| compound | space group | functional | result |
|---|---|---|---|
| Na₂S₂ | Immm | DFT (r2SCAN) | total magnetic moment per atom 0.00 μB/atom |
| wurtzite-stannite Cu2HgGeS4 | Pmn21 | DFT (r2SCAN) | E_form -0.38 eV per atom |
| LiGaH₄ | I4̄2m | DFT (PBEsol) | volumetric mass density 2.27 g/cc |
| GaH₂Br₅ | P1 | HSE06 with spin-orbit coupling | HSE06 valence-band-edge Rashba constant 0.09 eV Å; overall uniaxial spin fraction at the conduction band minimum in HSE06 95 %; HSE06 lowest direct band gap minus fundamental band gap, both including spin–orbit coupling 0.00 eV; overall single-axis fraction of the VBM spin texture (HSE06) 65 %; valley splitting at the valence band maximum (HSE06) 0.000 meV |